Calculated properties

PtNi$_3$Si$_4$ in R3
functional: GGA-PBEsol
density of states N(E) averaged over approximately E$_F$ ± 0.2 eV: 0.388 states/eV per atom

Sn2CS2 in I4/mmm
functional: LAK
density of states N(E) averaged over approximately E$_F$ ± 0.2 eV: 0.254 states/eV per atom

CoCu in P3m1, +0.5% biaxial strain in the (0001) plane
functional: GGA-PBE
density of states N(E) averaged over approximately E$_F$ ± 0.2 eV: 0.727 states/eV per atom
spin polarization ratio near the Fermi energy: -53.19 %
largest local spin magnetic moment μ$_{spin}$: 1.694 μ_B
E$_{strain}$: 0.458 meV/atom
direction-averaged in-plane stress σ$_{ip}$ (positive for tension): 1.859 GPa

B2 RuAl in Pm-3m
functional: AM05
density of states N(E) averaged over approximately E$_F$ ± 0.2 eV: 0.790 states/eV per atom
Fermi velocity averaged over the Fermi surface: 5.592 10⁵ m/s

IrMoO$_5$ in Amm2
functional: GGA-PBE
density of states N(E) averaged over approximately E$_F$ ± 0.2 eV: 0.278 states/eV per atom

ZrReS$_3$Te in P3m1
functional: LDA
density of states N(E) averaged over approximately E$_F$ ± 0.2 eV: 0.885 states/eV per atom

ZrSnAs2I2 in #10
functional: PBE+D3(BJ)
density of states N(E) averaged over approximately E$_F$ ± 0.2 eV: 0.575 states/eV per atom

MnFe2Co in C2/m, -3.6% uniaxial strain along [100]
functional: LDA (VWN)
density of states N(E) averaged over approximately E$_F$ ± 0.2 eV: 1.217 states/eV per atom
spin polarization ratio near the Fermi energy: 27.38 %
largest local spin magnetic moment μ$_{spin}$: 2.332 μ_B